Computed values

compound; space group; theory; result
Ca2TiReO6; C2/m; DFT-r2SCAN; "site magnetic moment (max.) 1.25 μ_B; μ_0M_s 0.00 T; energy change from FM to the most stable non-FM ordering -115 meV per magnetic atom"
Na2LiTlF6; R-3; DFT-r2SCAN; net spin moment 0.00 Bohr magnetons per atom